| compound | space group | system | functional | mean distance from C to 3 Si neighbours (for the defect's C, 64-site cell, one k-point) [Å] |
|---|---|---|---|---|
| diamond cubic Si | Fd-3m | Au on Si's site next to C on Si's site, charge 0, Cs but nearly C3v symmetry | PBEsol at r2SCAN's lattice | 1.942 |